1. rhombohedral BaTa₂O₃(AsO₄)₂ (R3̄m), free carriers (electrons): r2SCAN + SOC peak τ-scaled power factor σS²/τ at 600 K under the constraint abs(S) ≥ 100 μV K⁻¹ 10 ×10¹⁰ W/(m K² s)
2. rhombohedral SbSiTe₃ (R3̄), free carriers (electrons): r2SCAN + SOC (remark: The undoped crystal's own electrons and holes change the coefficient by 10 μV/K or more up to 10¹⁸ per cm³ at 600 K and up to 10¹⁹ at 900 K, and the second set's often at heavier doping and lower temperature too. Those values hang on the gap, and on giving electrons and holes the same relaxation time. r2SCAN usually makes a gap too narrow. HSE06 gives these bands a gap of 0.66 eV) peak τ-scaled power factor σS²/τ at 300 K under the constraint abs(S) ≥ 100 μV K⁻¹ 2.1 ×10¹⁰ W/(m K² s)